Computed values

1. La2InO2 in I4/mmm: r2SCAN EFG tensor eigenvalue V_zz for La 4.90 ×10²¹ V/m², lanthanum electric field gradient (EFG) asymmetry parameter 0.00, size of the La NMR quadrupolar coupling C_Q 24.4 MHz, highest nuclear quadrupole resonance frequency of lanthanum 5.23 MHz, EFG tensor eigenvalue V_zz for In -0.45 ×10²¹ V/m², indium electric field gradient (EFG) asymmetry parameter 0.22
2. Ca2Fe(BO3)2 in C2/m: r2SCAN+U EFG tensor eigenvalue V_zz for Ca -0.75 ×10²¹ V/m², calcium electric field gradient (EFG) asymmetry parameter 0.39, size of the Ca NMR quadrupolar coupling C_Q 0.736 MHz, highest nuclear quadrupole resonance frequency of calcium 0.155 MHz, EFG tensor eigenvalue V_zz for Fe 19.1 ×10²¹ V/m², iron electric field gradient (EFG) asymmetry parameter 0.58
3. TaFe2Al5 in I4/mmm: r2SCAN EFG tensor eigenvalue V_zz for Ta -10.3 ×10²¹ V/m², tantalum electric field gradient (EFG) asymmetry parameter 0.67, size of the Ta NMR quadrupolar coupling C_Q 786 MHz, highest nuclear quadrupole resonance frequency of tantalum 160 MHz, EFG tensor eigenvalue V_zz for Fe -1.56 ×10²¹ V/m², iron electric field gradient (EFG) asymmetry parameter 0.03
4. Sc2HfTi3N6 in C2/m: r2SCAN EFG tensor eigenvalue V_zz for Sc -0.22 ×10²¹ V/m², scandium electric field gradient (EFG) asymmetry parameter 0.23, size of the Sc NMR quadrupolar coupling C_Q 1.15 MHz, highest nuclear quadrupole resonance frequency of scandium 0.245 MHz, EFG tensor eigenvalue V_zz for Hf -0.86 ×10²¹ V/m², hafnium electric field gradient (EFG) asymmetry parameter 0.52